formula	symmetry	system	method	calculated maximum gap around the Fermi energy [eV]	calculated energy separation between the highest filled and lowest empty states [eV]
YAgZrS4	Imma	Bi dopant on a S site (Bi_S) (next to 1 Ag, 2 Y and 1 Zr), sublattice concentration 1/16	LDA	0.319	0.000